Simulation summary

Au₈Co [I4/mmm, No. 139] by PET-OMat-S (machine-learned potential) (remark: not the ground state) -> isotropic shear modulus μ (Hill approximation) 14.12 GPa, Young's modulus E in the Hill approximation 40.91 GPa, elastic stiffness c11 147.2 GPa, elastic stiffness c12 119.5 GPa, elastic stiffness c13 131.7 GPa, elastic stiffness c33 140.4 GPa
Zn₂TlCsSb₂ [P-3m1, No. 164] by GGA-PBEsol -> mean atomic volume 31.3 A^3/atom
Zr2AuGe2 [P4/mbm], (100) surface, 3.4 Å film by LDA -> surface energy per unit area 1.73 J/m2
hexagonal-diamond Ge [P63/mmc], Be substituting for Ge, 25% Be by GGA-PBEsol -> reflectivity at 589 nm 24.80 %, refractive index at 589 nm 2.209, k (589 nm) 1.205, refractive index at 193 nm 0.997, k (193 nm) 2.370